bare monoclinic ZrO2(-111), ordered monolayer of the thiol C11H25NS (R-SH → RS* + H*, R = 11-aminoundecyl, H* on a surface anion), 4.51 molecules per nm², 2 per cell
functional: BEEF-vdW on rev-vdW-DF2 geometries
remark: this kind of calculation missed its lab check; such changes were mostly too negative; protons moved, so the layer isn't quite the equation's product
change in work function on coating (the step in the vacuum level, with no band bending): -0.25 eV

transition state of the gas-phase protolysis Pt(acac)2 + H2O2 → Pt(acac)(OOH) + Hacac, singlet path; Hacac: acetylacetone (enol), acac: acetylacetonate
functional: ωB97X-D3(BJ)
H-O distance (forming bond): 1.27 Å
H-O Mayer bond order (forming bond): 0.43

alpha-cristobalite SiO2 (101) surface carrying 4.9 × 10¹⁴ single silanols/cm², gain peak (mostly the O-H stretch of hydrogen-bonded OH bonded to Si) in the infrared difference spectrum (after less before, reacting groups only, field normal to the surface, 20 cm-1 line width) of the step Zr-O-H* + HfCl4 → Zr-O-HfCl3* + HCl (earlier: ZrCl4 binds at O-H and loses Cl as HCl, then H2O replaces the grafted group's Cl with OH, releasing HCl (three times)), supercell cross-section 1.6 nm²
functional: r²SCAN+rVV10
remark: such values missed their lab check in r2SCAN+rVV10; the product may have lower forms
harmonic wavenumber: 3546 cm-1

a single Bi adatom on Si(111), with one H on each top Si atom
functional: PBEsol
remark: the same calculation in r2SCAN+rVV10 missed its lab check on metal adatoms; it has partly or wholly broken a bond of the surface
adsorption energy from the free atom (negative if bound): -1.340 eV

4H-silicon carbide, V_C–F_C, C_k–C_k site pair, M(q = 0) = 1 μ_B, M(q = -1) = 0 μ_B
functional: r2SCAN
remark: one vibration describes it poorly; such values missed their lab check
Huang Rhys factor (charge 0, from the geometry of charge -1): 18
effective phonon energy (charge 0, along the 0/-1 configuration coordinate): 31 meV
Huang Rhys factor (charge -1, from the geometry of charge 0): 17
effective phonon energy (charge -1, along the 0/-1 configuration coordinate): 28 meV

tantalum disilicide (P6222), one O atom captured by the Si monovacancy, O coordinated by 1 Si
functional: r²SCAN+rVV10 on rescaled r²SCAN geometries
remark: not checked against measurements
binding energy of interstitial O to the vacancy (positive if they attract, without zero-point energy): 1.71 eV
binding energy of interstitial O to the vacancy (positive if they attract, with zero-point energy from r2SCAN): 1.72 eV

ScAl7N8 (Cm), Pt_Sc defect, chemically ordered alloy, growth conditions giving the lowest formation energy, Δμ(Pt) = -0.39 eV, Δμ(Sc) = -3.33 eV with respect to elemental Pt and Sc
functional: r²SCAN with HSE06 band edges
remark: the host itself is unstable; the chemical potentials are unsure; not checked against measurements
formation energy with Fermi level at valence band top (charge +2): 1.48 eV
formation energy with Fermi level at valence band top (charge +1): 2.67 eV
formation energy with Fermi level at valence band top (charge 0): 4.67 eV
formation energy with Fermi level at valence band top (charge -1): 7.79 eV
formation energy with Fermi level at valence band top (charge -2): 11.64 eV
formation energy with Fermi level in mid gap: 4.67 eV

bare Cu(111), N atom (bonded to 2 C and Zr; N-C 1.45 Å, N-Zr 2.08 Å) of intact adsorbed Zr(NMe2)4, coverage 0.67 per nm²
functional: r²SCAN ΔSCF on r²SCAN+rVV10 geometries
remark: its lab check passed, but had no case like this; the hole is probably overscreened in this small cell; a charge-transfer final state, so the main line may lie higher
core-level N 1s binding energy (from the Fermi level, calibrated to one measured line): 397.97 eV

uncovered (111) face of Y2O3 in its bixbyite form, Cl atom (bonded to 3 Y of the surface) of reacted SiMe3Cl (split into C3H9Si (on O and Y) and Cl (on Y)), areal coverage of 0.52 per square nanometer
functional: r²SCAN ΔSCF on r²SCAN+rVV10 geometries
remark: its lab check passed, but had no case like this; other products may be lower
core-level Cl 2p3/2 binding energy (from the vacuum level of the adsorbate-free surface, calibrated to one measured line): 203.21 eV

aluminum arsenide (F-43m), knocked-on aluminum atom, primary knock-on atom with 4 bonds to As, initial kinetic energy 10.9 eV, directed along [-1 1 0.2], 43° from head-on with a bonded neighbor, aimed 0.6 Å wide of the Al atom 4.0 Å ahead, one 144-atom simulation at 0 K
functional: r²SCAN molecular dynamics
distance of the struck atom from its site (at 3.84 fs): 0.34 Å
distance of the struck atom from its site (at 5.15 fs): 0.45 Å
distance of the struck atom from its site (at 7.84 fs): 0.67 Å
distance of the struck atom from its site (at 10.71 fs): 0.89 Å
distance of the struck atom from its site (at 17.05 fs): 1.32 Å
distance of the struck atom from its site (at 23.72 fs): 1.73 Å

hydroxylated β-Ga2O3(010) (5.8 terminal OH/nm², 5.8 bridging OH/nm²), surface O atom (bonded to H and Ga, and to Ga of the adsorbate; 0.3 Å below the adsorbate-free surface's top heavy atom; one of 2 alike) beside the adsorbed product of the step O-GaMe2* → O-Ga(CH2)* + CH4 (earlier: GaMe3 binds at O-H and loses Me as CH4), areal coverage of 0.73 per square nanometer
functional: r²SCAN ΔSCF on r²SCAN+rVV10 geometries
remark: its lab check passed, but had no case like this; the product may have lower forms
core-level O 1s binding energy (from the vacuum level of the adsorbate-free surface, calibrated to one measured line): 537.71 eV
core-level O 1s binding-energy shift (relative to the substrate's own line): 1.97 eV
initial-state part of the O 1s shift (relative to the substrate's own line): 1.10 eV
final-state (screening) part of the O 1s shift (relative to the substrate's own line): 0.87 eV

cobalt monosilicide (P213), one H atom captured by the Si monovacancy, Si vacancy creation plus H insertion beside 3 Co, chemical potentials set by H2 gas and pure silicon
functional: PBEsol on rescaled r²SCAN geometries
remark: not checked against measurements
solution energy (without zero-point energy): 2.40 eV
solution energy (with zero-point energy from r2SCAN): 2.47 eV

aqueous cleavage of the Ge-Ge bond of Ge(OH)2-Ge on an edge of a ten-atom cage cut from germanium and capped with H, as on a (100) face (a cluster model of germanium) by water, neat H₂O, direct path not via an adduct, 3 added explicit H₂O
functional: r²SCAN-D4/SMD//B3LYP-D4
remark: this method missed its lab check; the change with temperature is unreliable; rough, as its top isn't a saddle; ωB97M-V's barriers for Ge and SiGe are far above those from measured etch rates
log10 of the Eyring rate per bond in s⁻¹ (80 °C, in pure water): -6.4
log10 of the Eyring rate per bond in s⁻¹ (160 °C, in pure water): -4.5

pyridine adsorbed on bare tetragonal W2N(001), of the β-Mo2N type, intact molecule, surface coverage 0.68 nm^-2
functional: rev-vdW-DF2
remark: the surface is metastable, as it has a lower form
shortest bond from adsorbate N to surface W: 2.09 Å

threefold-coordinated (sp²) amorphous BN, reaction B-N + HCl → B-Cl + H-N of one molecule with one B-N bond, at the saddle point for one 1.44 Å bond chosen for a low-lying saddle, B under attack bound to 3 N, departing N bound to 3 B at 106° and 112° from the bond
functional: r²SCAN+rVV10
remark: the glass is a bond-switching model; the highest of 2 saddles
Bader charge of the attacked B: 2.26 e
Bader charge of the leaving N: -2.15 e
Bader charge of the molecule's Cl: -0.59 e
Bader charge of the transferred H: 0.44 e

wurtzite zinc(II) oxide, V_Zn–Ag_Zn, charge +1, spin 1, about C1 symmetry, nucleus: O with 3 Zn at 2.02 to 2.03 Å, 3.65 Å from the atom with the most spin
functional: PBEsol on HSE06 geometries
remark: the ground state is unsure
isotropic ¹⁷O hyperfine coupling a: -7.76 MHz
axial ¹⁷O hyperfine coupling b (A∥ = a + 2b): -24.8 MHz
quadrupole coupling eQVzz/h of ¹⁷O: -2.06 MHz
net spin on the atom (in its Voronoi cell): 0.383 electrons